compound; theory; charge on Ta in the first product from Hirshfeld population analysis [e]; r(Br–H) for the bond formed in the second product [Å]; Mayer bond order of the new Br-H bond in the second product; Br Hirshfeld charge (product 2) [e]
gas-phase abstraction TaH3Cp2 + Br → TaH2Cp2 + HBr; ωB97X-D3(BJ); 0.26; 1.42; 0.99; -0.10